1. amorphous SiO2 with 4.1 OH per nm², reaction O-H* + MoOCl4 → O-MoOCl3* + HCl at a full inhibitor layer of bis(dimethylamino)dimethylsilane (bound by SiMe2(NMe2)2 + H* → SiC4H12N* + C2H7N; 2.1 per nm²), less one molecule per cell,, 1.45 nm² cell, gas at 10 Pa: transition-state theory on optB88-vdW//r²SCAN+rVV10 (remark: not checked against measurements; one patch of a glass that a learned potential made; the adsorbed precursor is ionized, so this holds only at about one per cell; the reference layer relaxed to a lower form; the slab has a lower form; with estimated vibrations) log10 of the net rate per site in s⁻¹, ignoring competing reactions (250 °C) -0.6, log10 of the net rate per site in s⁻¹, ignoring competing reactions (400 °C) -0.5, log10 of the net rate per site in s⁻¹, ignoring competing reactions (550 °C) -0.3
2. bare ruthenium(0001), reaction Ru(tmm)(CO)3 → C7H5O3Ru* + H* (by C-H scission; Ru(tmm)(CO)3 = tricarbonyl(trimethylenemethane)ruthenium) at a full inhibitor layer of butylamine (bound by BuNH2 → C4H10N* + ½ H2; 2.5 per nm²), surface cell area 1.57 nm², p = 10 Pa: transition-state theory on r²SCAN+rVV10 (remark: not checked against measurements; assumes that the H is carried off; the inhibitors move aside, over an unknown barrier; with estimated vibrations) log10 of the net rate per site in s⁻¹, ignoring competing reactions (150 °C) 3.0, log10 of the net rate per site in s⁻¹, ignoring competing reactions (250 °C) 2.2, log10 of the net rate per site in s⁻¹, ignoring competing reactions (350 °C) 1.7